Simulation summary

Q: What does optB88-vdW give for Ga substituting for Ge (site 1 of 2) in SrLaRu2Ge2 [P4mm] (1 in 8) (remark: doubtful: it includes the strain energy of another functional's geometry)?
A: The substitutional energy is 0.39 eV.

Task: estimate the PBEsol result for CdZn₄SeTe₄(1 0 0) [Imm2] (4.3 Å film).
Answer: calculated Eg^dir 2.281 eV

Q: What does LDA give for Mg₃Zn₃S₅Se(0 1 0) [Cm] (5.9 Å film)?
A: The electron affinity (EA) is 3.55 eV.

Q: What does PBEsol give for CaMgSc₂Zn₄(101̄0) [R3̄m] (6.8 Å film)?
A: The surface energy γ is 1.21 J m-2.

Task: estimate the HSE06 result for I_Se (next to 1 Nb and 2 Zr) in a sheet of Zr₂NbSe₆ (1 in 18) (remark: doubtful: the cells may differ in a second way, such as a distortion that only some of them made, so their differences needn't come from the stated change).
Answer: N(E) within ~0.4 eV of EF 0.319 states/eV per atom

Q: What does PBEsol give for ZrFeRhGa(1 1 0) [F4̄3m] (4.3 Å film)?
A: The N(E) within ~0.2 eV of EF is 1.014 states/eV per atom, the spin polarization ratio near the Fermi energy is -58.06 % and the maximum local spin moment is 1.453 μB.

Task: estimate the r2SCAN+D3(BJ)-ATM result for Sb_Ti in corundum-type titanium sesquioxide [R3̄c] (1 in 16).
Answer: N(E) within ~0.4 eV of EF 0.472 states/eV per atom

Task: estimate the HSE06 result for CaPb₄Te₂Se₃ [Cm].
Answer: mean interatomic distance between tellurium and its 6 nearest neighbouring atoms 3.197 angstrom and mean interatomic distance between selenium and its 6 nearest neighbouring atoms 3.112 angstrom

Task: estimate the PBEsol result for Pd₂Cu(1 0 1) [I4/mmm] (13.2 Å film).
Answer: surface energy γ 1.95 J m-2

Task: estimate the PET-OMat-S (machine-learned potential) result for Fe6CrMo2Mn3 [Immm].
Answer: incompressibility 172 GPa

Q: What does r²SCAN give for Ag₃Cu₄(112̄0) [R3̄m] (4.1 Å film)?
A: The mean nearest-neighbour distance is 2.531 angstrom, the z_max − z_min of the slab's atomic positions is 2.941 angstrom and the separation of the closest pair of atoms is 2.327 angstrom.

Q: What does HSE06 give for a neutral O interstitial in Li4RuH6 [R-3c] (44-atom cell)?
A: The calculated largest spacing between adjacent energy levels near the Fermi level is 3.696 eV and the calculated electronic gap between occupied and empty levels is 3.696 eV.